{"formula": "amorphous In-Ga oxide (In:Ga = 1:5)", "case": "O atom (bonded to 3 Ga; 2.73 Å from the defect) at an O vacancy holding two H (charge 0; as two H on metals; the missing O was bonded to 3 Ga; nearest metals Ga at 2.0 Å, Ga at 2.1 Å, Ga at 2.5 Å, Ga at 3.4 Å and In at 3.5 Å)", "xc": "LAK on r2SCAN geometries", "remark": "such values missed their lab check; a learned potential made the glass", "¹⁷O quadrupole coupling C_Q (eQV_zz/h) [MHz]": 4.88}
{"formula": "amorphous In-Ga oxide (In:Ga = 1:2)", "case": "O atom (bonded to 1 In and 2 Ga; 3.43 Å from the defect) at interstitial H (charge +1; as a hydroxyl; nearest metals Ga at 2.5 Å, In at 2.6 Å, Ga at 2.7 Å, Ga at 2.8 Å and In at 3.2 Å)", "xc": "HSE06 on r2SCAN geometries", "remark": "such values missed their lab check; a learned potential made the glass", "¹⁷O quadrupole coupling C_Q (eQV_zz/h) [MHz]": 5.56}